Calculated properties

Task: estimate the detailed balance with unit sticking on rev-vdW-DF2 result for AlH(N(CH3)2)2 adsorbed on Al-terminated D023-ZrAl3(110) (remark: this method missed its lab check on binding energies).
Answer: lg(k_des/s⁻¹) at T = 200 °C -11.9, lg(k_des/s⁻¹) at T = 300 °C -6.4 and lg(k_des/s⁻¹) at T = 400 °C -2.6